When PtIrMoW in Pmmm, no. 47 is calculated with GGA-PBEsol, the isotropic Poisson ratio (VRH) is 0.258, the longitudinal sound velocity vl (polycrystalline) is 5.630 km s⁻¹, the polycrystalline shear wave velocity is 3.215 km s⁻¹ and the elastic Debye temperature θD is 433.5 K.

When Fr2RbBiH6 in Fm-3m is calculated with PET-MAD-S 1.6 (machine-learned potential), the isotropic Poisson ratio (VRH) is 0.254, the longitudinal sound velocity vl (polycrystalline) is 2.483 km s⁻¹, the polycrystalline shear wave velocity is 1.426 km s⁻¹ and the elastic Debye temperature θD is 163.0 K.

We ran GGA-PBEsol on InIr3 in Pm-3m, no. 221 and found that its isotropic Poisson ratio (VRH) is 0.345, its longitudinal sound velocity vl (polycrystalline) is 4.649 km s⁻¹, its polycrystalline shear wave velocity is 2.259 km s⁻¹ and its elastic Debye temperature θD is 304.7 K.

We ran GGA-PBEsol on MgSr5 in P4/mmm, no. 123 and found that its isotropic Poisson ratio (VRH) is 0.315, its longitudinal sound velocity vl (polycrystalline) is 2.830 km s⁻¹, its polycrystalline shear wave velocity is 1.471 km s⁻¹ and its elastic Debye temperature θD is 136.3 K.